Simulation summary

Q: What does r2SCAN give for the interface between Hf3Sc and Al2O3 (remark: a learned potential made the glass; this method failed a lab check: effective work function on HfO₂)?
A: The effective work function (EWF) is 3.69 eV.

Task: estimate the r2SCAN result for the interface between Al3Cd and HfO2 (remark: a learned potential made the glass; this method failed a lab check: effective work function on HfO₂).
Answer: effective work function (EWF) 3.46 eV

Task: estimate the r2SCAN result for the interface between AuHf and Al2O3 (remark: a learned potential made the glass; this method failed a lab check: effective work function on HfO₂).
Answer: effective work function (EWF) 3.80 eV

Task: estimate the r2SCAN result for the interface between Ta3Mo and Al2O3 (remark: a learned potential made the glass; this method failed a lab check: effective work function on HfO₂).
Answer: effective work function (EWF) 3.84 eV